## bare GaAs(110), O atom (in H2O; bonded to 2 H, and to Ga of the surface; donating an H bond to O) of reacted H2O2 (split into H2O (on Ga) and O (on As and Ga)), coverage 0.74 per nm²
r²SCAN on r²SCAN+rVV10 geometries results
remark: other products may be lower
ground-state Bader charge of O: -1.32 e
Bader charge on O in the core-hole state, including the charge of the hole: -0.88 e
gain in QTAIM electron population of the adsorbate due to the core hole (exaggerates the charge transfer): 0.28

## rutile SnO2 (P42/mnm), interstitial Mn, in the lowest form on its migration path
DD-r²SCAN results
remark: not checked against measurements
relaxation volume at charge +2, Fermi level at the top of the valence band: 11.0 Å^3
defect relaxation volume in charge state +2 at EF = E_CBM: 28.3 Å^3